Computed values

PBEsol ΔSCF on r2SCAN+rVV10 geometries run on dried amorphous SiO2, with strained, exposed Si and 1.4 free OH per nm², O atom (in C6H15O3Si; bonded to C and Si; accepting an H bond from O) of reacted Si(OEt)4 (split into C6H15O3Si (on O) and C2H5O (on Si)), coverage 0.69 per nm² (remark: not checked against measurements; one small patch, and a learned potential made the glass; the surface is metastable, as it has a lower form; other products may be lower) finished: O 1s binding energy minus that of O attached to C and Si in gas-phase Si(OC2H5)4 = 0.58 eV
LAK ΔSCF on r2SCAN geometries run on amorphous Ga-Zn oxide (Ga:Zn = 5:1), hydroxyl's O at interstitial H (charge -1; with two electrons trapped on metals) (remark: a learned potential made the glass; without the cell's charged background, about 0.2 eV higher per unit of positive charge; some sites may ionize in a larger cell; some sites include a lasting rearrangement of the glass; most sites are probably less stable than at charge +1) finished: mean O 1s core-level binding-energy shift over 8 sites (relative to the O mean in the defect-free film) = 1.08 eV, O 1s BE shift vs. the defect-free film's O mean (lowest of 8 sites) = -0.06 eV, O 1s core-level shift (CLS) from the mean O 1s BE of the defect-free film, maximum across 8 sites = 1.79 eV, avg. ΔBE(O 1s) (4 sites bonded to 2 Ga, vs. mean O BE of the defect-free film) = 1.42 eV, ΔBE(O 1s) vs. the defect-free film's O mean, avg. of the 3 sites bonded to 1 Ga + 1 Zn = 0.39 eV
HSE06 ΔSCF on r2SCAN geometries run on amorphous In-Ga-Zn oxide (In:Ga:Zn = 3:1:2), O atom (neighbours In at 2.05 Å (which has 5 O), In at 2.08 Å (5 O), In at 2.20 Å (6 O); 2.98 Å from the defect) at an O vacancy (charge +2; the missing O was bonded to 1 In, 1 Ga and 2 Zn; nearest metals Zn at 2.0 Å, Zn at 2.3 Å, In at 2.6 Å, Ga at 2.6 Å and In at 3.3 Å) (remark: not checked against measurements; a learned potential made the glass; without the cell's charged background, about 0.2 eV higher per unit of positive charge) finished: O 1s chemical shift in binding energy, referenced to the average of all O sites in the defect-free film = -0.46 eV
HSE06 ΔSCF on r2SCAN geometries run on zincblende Si0.5Ge0.5 (space group F-43m), F–O defect pair (F_i–O_i), an ordered alloy, charge +1, atom: O with 1 Si at 1.61 Å and 1 Ge at 1.85 Å, part of the defect (remark: such values missed their lab check; one k-point can split like atoms by about 0.3 eV) finished: O 1s core-level binding energy shift relative to interstitial O in charge state 0 = 0.76 eV